Simulation summary

- single Ir atom on suspended single-layer 1H-TaS2 with one V_S in the top face, at the energy maximum along the penetration reaction coordinate: rev-vdW-DF2 height above the sheet's mid-plane 0.56 Å, Bader charge of Ir -0.28 e, Hirshfeld moment of Ir 0.00 μB, net spin moment 0 μB, shortest Ir-S distance 2.30 Å, shortest Ir-Ta distance 2.60 Å